| formula | case | theory | remark | projection of the CBM state onto Ti [%] | minority-spin CBM minus majority-spin CBM [eV] |
|---|---|---|---|---|---|
| 2H-phase MoTe2 (P63/mmc) with 4.17% Ti-for-Mo substitution (dopant concentration 5.4×10²⁰ cm⁻³) | bulk, neutral dopants in a periodic supercell, pristine r2SCAN+rVV10 lattice constants, C2v site symmetry, SOC neglected | LAK on r2SCAN+rVV10 geometries | not checked against measurements; another form is close in energy, and other methods may prefer it | 1.5 | 0.069 |